Computed values

According to DFT (r2SCAN), Re substituting for Ag at an intrinsic stacking fault (ISF) on (111) in Ag (metallic silver) (Fm-3m, cubic) (remark: this method missed its lab check) has a change in fault energy per 1% of sites, estimated for a dilute random solid solution of 3.6 mJ/m². At the r2SCAN (VASP) level, Ga substituting for Au at an intrinsic stacking fault (ISF) on (111) in Au (gold) (Fm-3m, cubic) (remark: this method missed its lab check) shows a change in fault energy per 1% of sites, estimated for a dilute random solid solution of -2.7 mJ/m². At the DFT (r2SCAN) level, V substituting for Rh at an intrinsic stacking fault (ISF) on (111) in Rh (metallic rhodium) (Fm-3m, cubic) (remark: this method missed its lab check) shows a change in fault energy per 1% of sites, estimated for a dilute random solid solution of -14.5 mJ/m². According to r2SCAN (VASP), Pt on Ru's site at the intrinsic stacking fault on (111) in Ru (Fm-3m) (remark: this method missed its lab check) has a change in fault energy per 1% of sites, estimated for a dilute random solid solution of 24.7 mJ/m².